First-principles data

CHCHCCH(O)CH2CH2CC* → CCHCCH(O)CH2CH2CC* + H* on Ir(100); harmonic transition-state theory on r2SCAN+rVV10//rev-vdW-DF2 (remark: the same calculation in rev-vdW-DF2 missed its lab check on barriers); log10 of the forward rate constant in s⁻¹ at 200 °C: 3.9; log10 of the forward rate constant in s⁻¹ at 300 °C: 5.6; log10 of the forward rate constant in s⁻¹ at 400 °C: 6.8; log10(k_rev/s⁻¹) at 300 °C, per site at unit coverages: 6.1
reaction Ru(C6H6)(chd)* → Ru(cyclo[CH2CHCHCHCHCH])(C6H6)* + H* on Ru(10-15), chd: 1,3-cyclohexadiene; harmonic transition-state theory on optB88-vdW//rev-vdW-DF2 (remark: the same calculation in rev-vdW-DF2 missed its lab check on barriers; an adsorbate's ring lies on the surface, and has nearly left its metal; DFT didn't follow the whole path); log10 of the forward rate constant in s⁻¹ at 200 °C: 8.4; log10 of the forward rate constant in s⁻¹ at 300 °C: 9.1; log10 of the forward rate constant in s⁻¹ at 400 °C: 9.6; log10(k_rev/s⁻¹) at 300 °C, per site at unit coverages: -10.0
BH2OC(CH3)(CHC(CH3)(O))* → BH2* + acac* on Mo(110), acac: acetylacetonate; harmonic transition-state theory on rev-vdW-DF2 (remark: this method missed its lab check on barriers; a lower, chelated state may have been missed); log10 of the forward rate constant in s⁻¹ at 200 °C: 8.4; log10 of the forward rate constant in s⁻¹ at 300 °C: 9.4; log10 of the forward rate constant in s⁻¹ at 400 °C: 10.1
the reaction CH3CHCH* → CH2CHCH* + H* on Rh(100); harmonic transition-state theory on rev-vdW-DF2 (remark: this method missed its lab check on barriers); log10 of the forward rate constant in s⁻¹ at 200 °C: 10.6; log10 of the forward rate constant in s⁻¹ at 300 °C: 11.0; log10 of the forward rate constant in s⁻¹ at 400 °C: 11.2; log10(k_rev/s⁻¹) at 300 °C, per site at unit coverages: 7.2